Simulation summary

Q: What does r²SCAN give for orthorhombic ScPd (space group Pnma)?
A: The unscreened plasma energy of free electrons is 3.54 eV, the least unscreened plasma energy over polarisations is 2.89 eV, the lowest plasmon is 11.03 eV, the plasmonic quality −ε1/ε2 at 633 nm is 0.28, the sunlight absorbed by an opaque piece is 43 % and the daylight through a 10 nm film is 36 %.

Task: estimate the r²SCAN result for monoclinic HfIrZn11 (space group C2/m).
Answer: unscreened plasma energy of free electrons 4.25 eV, least unscreened plasma energy over polarisations 3.90 eV, lowest plasmon 13.86 eV, plasmonic quality −ε1/ε2 at 633 nm 0.20, sunlight absorbed by an opaque piece 37 % and daylight through a 10 nm film 24 %

Task: estimate the r²SCAN result for rhombohedral Cu6AgZn12 (space group R-3).
Answer: unscreened plasma energy of free electrons 8.67 eV, least unscreened plasma energy over polarisations 8.50 eV, lowest plasmon 12.27 eV, plasmonic quality −ε1/ε2 at 633 nm 0.78, sunlight absorbed by an opaque piece 21 % and daylight through a 10 nm film 21 %

Q: What does r²SCAN give for Hf2RuSi2 (space group Immm)?
A: The unscreened plasma energy of free electrons is 3.64 eV, the least unscreened plasma energy over polarisations is 2.76 eV, the lowest plasmon is 19.96 eV, the plasmonic quality −ε1/ε2 at 633 nm is 0.10, the sunlight absorbed by an opaque piece is 44 % and the daylight through a 10 nm film is 27 %.

Q: What does r²SCAN give for Sr3Ag2Au4 (space group C2/m)?
A: The unscreened plasma energy of free electrons is 4.43 eV, the least unscreened plasma energy over polarisations is 3.37 eV, the lowest plasmon is 7.19 eV, the plasmonic quality −ε1/ε2 at 633 nm is 0.24, the sunlight absorbed by an opaque piece is 42 % and the daylight through a 10 nm film is 36 %.

Task: estimate the r²SCAN result for ThSi2-type PuSi2.
Answer: unscreened plasma energy of free electrons 2.03 eV, lowest plasmon 16.11 eV, sunlight absorbed by an opaque piece 43 %, daylight through a 10 nm film 20 % and mean interband ε2 from 800 to 2500 nm 39

Task: estimate the r²SCAN result for rhombohedral CaMg2Ag4Zn (space group R-3m).
Answer: unscreened plasma energy of free electrons 6.49 eV, least unscreened plasma energy over polarisations 5.93 eV, lowest plasmon 8.64 eV, plasmonic quality −ε1/ε2 at 633 nm 1.5, sunlight absorbed by an opaque piece 20 % and daylight through a 10 nm film 39 %

Task: estimate the r²SCAN result for tetragonal LaAgInGa2 (space group I-4m2).
Answer: unscreened plasma energy of free electrons 4.05 eV, least unscreened plasma energy over polarisations 3.42 eV, lowest plasmon 12.83 eV, sunlight absorbed by an opaque piece 43 %, daylight through a 10 nm film 20 % and width of hyperbolic range 0.00 eV

Task: estimate the r²SCAN result for tetragonal Y4Rh2IrCu (space group P4/mmm).
Answer: unscreened plasma energy of free electrons 4.75 eV, least unscreened plasma energy over polarisations 4.19 eV, lowest plasmon 10.53 eV, plasmonic quality −ε1/ε2 at 633 nm 0.53, sunlight absorbed by an opaque piece 39 % and daylight through a 10 nm film 45 %

Q: What does r²SCAN give for monoclinic Pd2Cu4Au3 (space group C2/m)?
A: The unscreened plasma energy of free electrons is 6.67 eV, the least unscreened plasma energy over polarisations is 6.33 eV, the plasmonic quality −ε1/ε2 at 633 nm is 0.58, the sunlight absorbed by an opaque piece is 31 %, the daylight through a 10 nm film is 31 % and the width of hyperbolic range is 0.00 eV.

Task: estimate the r²SCAN result for hexagonal Sc2PdSi3 (space group P6/mmm).
Answer: unscreened plasma energy of free electrons 3.35 eV, lowest plasmon 16.15 eV, sunlight absorbed by an opaque piece 48 %, daylight through a 10 nm film 23 %, width of hyperbolic range 0.00 eV and mean interband ε2 from 800 to 2500 nm 22

Q: What does r²SCAN give for tetragonal ScTaPt6 (space group P4/mmm)?
A: The unscreened plasma energy of free electrons is 2.10 eV, the sunlight absorbed by an opaque piece is 43 %, the daylight through a 10 nm film is 11 %, the width of hyperbolic range is 0.00 eV and the mean interband ε2 from 800 to 2500 nm is 22.

Q: What does r²SCAN give for LiPdCd (space group P3m1)?
A: The unscreened plasma energy of free electrons is 6.36 eV, the least unscreened plasma energy over polarisations is 6.13 eV, the plasmonic quality −ε1/ε2 at 633 nm is 0.48, the sunlight absorbed by an opaque piece is 34 %, the daylight through a 10 nm film is 32 % and the width of hyperbolic range is 0.00 eV.

Task: estimate the r²SCAN result for Ca4AgAu3 (space group I4/mmm).
Answer: unscreened plasma energy of free electrons 6.14 eV, least unscreened plasma energy over polarisations 6.06 eV, lowest plasmon 10.61 eV, plasmonic quality −ε1/ε2 at 633 nm 0.44, sunlight absorbed by an opaque piece 30 % and daylight through a 10 nm film 46 %

Task: estimate the r²SCAN result for tetragonal Ca6MgIn (space group I4/mmm).
Answer: unscreened plasma energy of free electrons 3.65 eV, least unscreened plasma energy over polarisations 3.31 eV, lowest plasmon 9.45 eV, plasmonic quality −ε1/ε2 at 633 nm 1.8, sunlight absorbed by an opaque piece 30 % and daylight through a 10 nm film 59 %

Task: estimate the r²SCAN result for orthorhombic Ca2IrCuAl (space group Imm2).
Answer: unscreened plasma energy of free electrons 4.40 eV, least unscreened plasma energy over polarisations 2.90 eV, lowest plasmon 11.80 eV, plasmonic quality −ε1/ε2 at 633 nm 0.07, sunlight absorbed by an opaque piece 41 % and daylight through a 10 nm film 36 %

Q: What does r²SCAN give for cubic DyAg2In (space group Fm-3m)?
A: The unscreened plasma energy of free electrons is 4.93 eV, the lowest plasmon is 11.81 eV, the sunlight absorbed by an opaque piece is 43 %, the daylight through a 10 nm film is 24 % and the mean interband ε2 from 800 to 2500 nm is 20.

Task: estimate the r²SCAN result for orthorhombic Hf3SnC (space group Cmcm).
Answer: unscreened plasma energy of free electrons 3.91 eV, least unscreened plasma energy over polarisations 2.66 eV, lowest plasmon 18.47 eV, sunlight absorbed by an opaque piece 50 %, daylight through a 10 nm film 31 % and width of hyperbolic range 0.00 eV

Q: What does r²SCAN give for orthorhombic Mn3Fe5 (space group Cmmm)?
A: The unscreened plasma energy of free electrons is 3.68 eV, the least unscreened plasma energy over polarisations is 3.27 eV, the lowest plasmon is 15.53 eV, the plasmonic quality −ε1/ε2 at 633 nm is 0.07, the sunlight absorbed by an opaque piece is 38 % and the daylight through a 10 nm film is 19 %.

Q: What does r2SCAN+rVV10 give for rhombohedral HgSn4Se8 (space group R-3m)?
A: The unscreened plasma energy of free electrons is 3.51 eV, the least unscreened plasma energy over polarisations is 2.86 eV, the lowest plasmon is 1.31 eV, the width of clear window above plasmon is 0.00 eV, the sunlight absorbed by an opaque piece is 65 % and the daylight through a 10 nm film is 55 %.

Task: estimate the r²SCAN result for NiAs-type CoSe (space group P6_3/mmc).
Answer: unscreened plasma energy of free electrons 5.35 eV, least unscreened plasma energy over polarisations 4.69 eV, lowest plasmon 21.59 eV, plasmonic quality −ε1/ε2 at 633 nm 0.32, sunlight absorbed by an opaque piece 42 % and daylight through a 10 nm film 36 %

Task: estimate the r²SCAN result for BaCu3S3 (space group Pm-3n).
Answer: unscreened plasma energy of free electrons 2.69 eV, lowest plasmon 1.40 eV, width of clear window above plasmon 0.00 eV, sunlight absorbed by an opaque piece 70 %, daylight through a 10 nm film 88 % and mean interband ε2 from 800 to 2500 nm 8.0

Task: estimate the r²SCAN result for NiCu4Zn (space group C2/m).
Answer: unscreened plasma energy of free electrons 6.84 eV, least unscreened plasma energy over polarisations 6.43 eV, lowest plasmon 10.68 eV, plasmonic quality −ε1/ε2 at 633 nm 0.64, sunlight absorbed by an opaque piece 28 % and daylight through a 10 nm film 26 %

Task: estimate the r²SCAN result for orthorhombic Rb3Na4Au4 (space group Immm).
Answer: unscreened plasma energy of free electrons 2.38 eV, least unscreened plasma energy over polarisations 1.82 eV, lowest plasmon 2.49 eV, width of clear window above plasmon 0.00 eV, plasmonic quality −ε1/ε2 at 633 nm 0.13 and sunlight absorbed by an opaque piece 55 %

Q: What does r²SCAN give for orthorhombic ZrPd5 (space group Cmmm)?
A: The unscreened plasma energy of free electrons is 4.16 eV, the least unscreened plasma energy over polarisations is 3.72 eV, the lowest plasmon is 8.88 eV, the sunlight absorbed by an opaque piece is 42 %, the daylight through a 10 nm film is 14 % and the width of hyperbolic range is 0.00 eV.

Task: estimate the r²SCAN result for PdAu6Sn (space group P-6m2).
Answer: unscreened plasma energy of free electrons 5.54 eV, least unscreened plasma energy over polarisations 5.22 eV, plasmonic quality −ε1/ε2 at 633 nm 0.76, sunlight absorbed by an opaque piece 30 %, daylight through a 10 nm film 28 % and width of hyperbolic range 0.00 eV

Task: estimate the r²SCAN result for tetragonal BaMgTl (space group P4/nmm).
Answer: unscreened plasma energy of free electrons 3.25 eV, least unscreened plasma energy over polarisations 1.09 eV, lowest plasmon 9.36 eV, sunlight absorbed by an opaque piece 48 %, daylight through a 10 nm film 33 % and width of hyperbolic range 0.15 eV

Task: estimate the r²SCAN result for trigonal Mg4ZnIn7 (space group P-3m1).
Answer: unscreened plasma energy of free electrons 7.20 eV, least unscreened plasma energy over polarisations 5.10 eV, lowest plasmon 11.32 eV, plasmonic quality −ε1/ε2 at 633 nm 1.5, sunlight absorbed by an opaque piece 15 % and daylight through a 10 nm film 13 %

Q: What does r²SCAN give for La3Co2 (space group R-3c)?
A: The unscreened plasma energy of free electrons is 2.53 eV, the least unscreened plasma energy over polarisations is 2.44 eV, the lowest plasmon is 10.00 eV, the plasmonic quality −ε1/ε2 at 633 nm is 0.00, the sunlight absorbed by an opaque piece is 39 % and the daylight through a 10 nm film is 17 %.

Task: estimate the r²SCAN result for Sc4Pd2Zn (space group R-3m).
Answer: unscreened plasma energy of free electrons 3.05 eV, least unscreened plasma energy over polarisations 2.98 eV, lowest plasmon 12.38 eV, plasmonic quality −ε1/ε2 at 633 nm 0.32, sunlight absorbed by an opaque piece 43 % and daylight through a 10 nm film 46 %

Q: What does r²SCAN give for orthorhombic Sc2ZnAl3 (space group Pmm2)?
A: The unscreened plasma energy of free electrons is 4.34 eV, the least unscreened plasma energy over polarisations is 3.82 eV, the lowest plasmon is 14.75 eV, the sunlight absorbed by an opaque piece is 44 %, the daylight through a 10 nm film is 26 % and the width of hyperbolic range is 0.00 eV.

Q: What does r²SCAN give for tetragonal YbNi4As2 (space group P4_2/mnm)?
A: The unscreened plasma energy of free electrons is 3.00 eV, the least unscreened plasma energy over polarisations is 2.79 eV, the lowest plasmon is 17.52 eV, the plasmonic quality −ε1/ε2 at 633 nm is 0.16, the sunlight absorbed by an opaque piece is 41 % and the daylight through a 10 nm film is 32 %.